First-principles data

Task: estimate the CCSD(T)//ωB97X-D3(BJ) result for the gas-phase ion-pair formation e⁻ + AlCl2(NHtBu) → AlCl2⁻ + NHtBu⁺ (rearranged) + e⁻ (remark: not checked against measurements).
Answer: thermochemical threshold energy at 0 K 7.04 eV

Task: estimate the ωB97X-D3(BJ) result for the transition state of the gas-phase ligand exchange RuOF4 + TiCl4 → RuOClF3 + TiCl3F (singlet path).
Answer: Ru-F distance (breaking bond) 1.93 Å, Ru-F Mayer bond order (breaking bond) 0.56, Ti-Cl distance (breaking bond) 2.27 Å, Ti-Cl Mayer bond order (breaking bond) 0.87, Ru-Cl distance (forming bond) 2.90 Å and Ru-Cl Mayer bond order (forming bond) 0.32

Task: estimate the r2SCAN meta-GGA result for polar orthorhombic ZrO2 (space group 29) with cation-site Ga at 12.5% and compensating O vacancies on 3.12% of the O sublattice (clamped to the polar phase's (111) plane at +2% biaxial strain, in its own lowest orientation, one quasi-random Zr28Ga4O62 cell) (remark: not checked against measurements; the best-oriented polar phase is strongly distorted).
Answer: shortest edge of the pseudocubic cell 5.075 Å, middle edge of the pseudocubic cell 5.141 Å and longest edge of the pseudocubic cell 5.314 Å

Q: What does HSE06 ΔSCF on r2SCAN geometries give for an O atom (neighbours In at 2.10 Å (which has 6 O), In at 2.15 Å (6 O), In at 2.18 Å (5 O), In at 2.45 Å (6 O); 2.57 Å from the defect) at interstitial H (charge -1; as H on metal; nearest metals In at 1.9 Å, In at 2.0 Å, In at 2.8 Å, In at 3.3 Å and In at 3.6 Å) in amorphous In2O3 (remark: not checked against measurements; a learned potential made the glass; usually not the lowest form at this charge; without the cell's charged background, about 0.2 eV higher per unit of positive charge)?
A: The core-level O 1s binding-energy shift (relative to its element's mean in the defect-free film) is -0.74 eV.

Task: estimate the DFT (PBEsol) result for AlN (wurtzite), Ca content 8.33% and Ti content 8.33% of cation sites ((0001) film at +2% biaxial strain, one quasi-random Al40Ca4Ti4N48 cell, uniform polarization reversal through the layered hexagonal structure) (remark: not checked against measurements).
Answer: switching barrier 192.8 meV per formula unit, energy of the reversed state relative to the start, with the dopants left in place 14.0 meV per formula unit and spontaneous polarization (half the charge switched along c) 114.9 μC/cm²

Task: estimate the r2SCAN meta-GGA result for a Zn atom (neighbours O at 1.92, 1.98 and 2.00 Å; H at 1.60 Å; nearest metal Zn at 2.69 Å; 1.6 Å from the defect) at an O vacancy holding one H (charge -1; as H on metal; the missing O was bonded to 1 In and 3 Zn; nearest metals Zn at 1.9 Å, Zn at 2.1 Å, In at 2.3 Å, Zn at 2.4 Å and Zn at 2.8 Å) in amorphous indium-zinc oxide (1:2 In:Zn) (remark: not checked against measurements; a learned potential made the glass; it may ionize in a larger cell; metals trap two of the electrons, and in HSE06 such forms are almost never as stable as charge +1; without the cell's charged background, about 0.2 eV higher per unit of positive charge; with the core hole its sign may differ).
Answer: initial-state Zn 1s binding-energy shift (relative to its element's mean in the defect-free film) 0.57 eV and initial-state Zn 1s binding-energy shift (relative to the same atom without the defect) 0.24 eV

Task: estimate the r2SCAN on HSE06 geometries result for a scandium-on-hafnium substitution complexed with a titanium-on-hafnium substitution in HfO2 [Pca21] (charge 0, spin 1/2, about C1 symmetry, nucleus: Sc with 7 O at 2.05 to 2.38 Å, part of the defect, 2.38 Å from the atom with the most spin) (remark: not checked against measurements; a lower, rearranged state exists; the electron may be partly the host's own).
Answer: quadrupole coupling eQVzz/h of ⁴⁵Sc -24.7 MHz

Task: estimate the r2SCAN ΔSCF result for a zirconium-on-yttrium substitution complexed with an oxygen vacancy defect in cubic Y2O3 [Ia-3] (charge -1, on the Y site with 6 O at 2.25 to 2.33 Å, atom: Zr with 5 O at 2.09 to 2.39 Å, part of the defect) (remark: such values missed their lab check, which had only other elements; the ground state's spin is unsure).
Answer: initial-state part of the Zr 3d shift (relative to Zr on Y's site at charge +1) -1.52 eV

Q: What does HSE06 on r2SCAN geometries give for a Zn atom (bonded to 5 O; to 4 O without the defect; 2.64 Å from the defect) at interstitial H (charge +1; as a hydroxyl; nearest metals Zn at 2.4 Å, Ga at 2.4 Å, Ga at 2.5 Å, Zn at 2.6 Å and Ga at 2.7 Å) in amorphous gallium-zinc oxide (2:1 Ga:Zn) (remark: such values missed their lab check; a learned potential made the glass)?
A: The quadrupole coupling C_Q of ⁶⁷Zn is -29.4 MHz.

Q: What does optB88-vdW//rev-vdW-DF2 give for the reaction Si2Cl6* → 2 SiCl3* on Si-terminated TaSi2(10-12) precovered with 11.8 Si per nm² (1.53 nm² cell) (remark: the same calculation in rev-vdW-DF2 missed its lab check on clean surfaces' barriers)?
A: The activation barrier from the adsorbed reactant is 1.53 eV, the energy of the transition state relative to the gas-phase reactant is 0.66 eV and the energy of the transition state less that on the clean surface, both relative to the gas is 0.66 eV.

Q: What does RPBE//r2SCAN+rVV10 give for the etch step (*N)2(*NH)SiBr + HCl(g) → (*N)2SiBrCl···*NH2 (HCl adding across the Si-N back bond (to *NH)) on β-phase Si3N4 (0001) surface functionalized with NH2 at 6.0 groups/nm² and NH at 6.0 groups/nm² (1.50 nm² cell) (remark: not checked against measurements; other bonds change too)?
A: The reaction energy (from the separated reactants to the product) is 0.04 eV.

Task: estimate the harmonic transition-state theory on rev-vdW-DF2 result for the reaction AlH3(N(CH3)3)* → AlH3* + N(CH3)3* on Al/Rh-terminated RhAl(110) precovered with 15.8 Al per nm² (1.01 nm² cell) (remark: this method missed its lab check on clean surfaces' barriers; the barrier may be too high, as the path starts above the reactants' lowest state; the surface itself rearranges; may be too fast, as any rise to the separated fragments isn't counted).
Answer: log10 of the reaction probability per collision from the gas (300 °C) -0.2

Q: What does LAK ΔSCF on r2SCAN geometries give for a Ga atom (neighbours O at 1.83, 1.88 and 1.94 Å; H at 1.57 Å; nearest metal Zn at 3.04 Å; 1.57 Å from the defect) at an O vacancy with one H 4.2 Å away (charge -1; as H on metal; the missing O was bonded to 1 Ga and 3 Zn; the metals nearest to the vacant site are Zn at 1.4 Å, Zn at 1.4 Å, Zn at 1.6 Å, Zn at 3.4 Å and Zn at 3.4 Å) in amorphous mixed oxide of indium, gallium and zinc in the atomic proportions 1:3:6 (remark: not checked against measurements; a learned potential made the glass; metals trap two of the electrons, and in HSE06 such forms are almost never as stable as charge +1; without the cell's charged background, about 0.2 eV higher per unit of positive charge)?
A: The core-level Ga 2p binding-energy shift (relative to its element's mean in the defect-free film) is -0.27 eV.

Task: estimate the r2SCAN meta-GGA result for V_Si near the interface of HfO2-capped SiO2 on Si(110) (0.8 Å into the Si from interface 1, the upper (110) face of Si against SiO2, at a site bonded to 1 O + 3 Si, Fermi level at the VBM of Si, against Si) (remark: one site in one model; includes a wider rearrangement of the stack; not checked against measurements).
Answer: formation energy (charge +1) 2.44 eV, formation energy (charge 0) 1.84 eV and formation energy (charge -2) 4.13 eV

Q: What does ωB97M-V/SMD//B3LYP-D4 give for the third transition state in the aqueous cleavage of the Si-O bond of Si(OH)3-OAs(OH)2 (a cluster model of arsenic-doped oxide) by H2F3⁻ (3 further explicit waters, etchant at 1 mol/L, associative path; at this point: Si-O breaks and H transfer)?
A: The Si-O Wiberg bond order (bond to the leaving group) is 0.21, the intrinsic atomic orbital charge on the central Si is 1.94 e and the intrinsic atomic orbital charge on the leaving O is -0.80 e.

Q: What does r2SCAN meta-GGA give for migration of the argon interstitial in Ti [P63/mmc] (remark: not checked against measurements)?
A: The migration barrier for diffusion in three dimensions (without zero-point energy) is 1.04 eV and the migration barrier for diffusion in three dimensions (with zero-point energy) is 1.02 eV.